First-principles data

| Compound | Symmetry | Theory | Computed least direct gap [eV] | expt. |
|---|---|---|---|---|
| Cu3 Lu1 S3 | R-3 | HSE06 | 2.49 | Cu3 Lu1 S3 (trigonal, P-3): band gap 1.5 eV (thermal gap from conductivity) |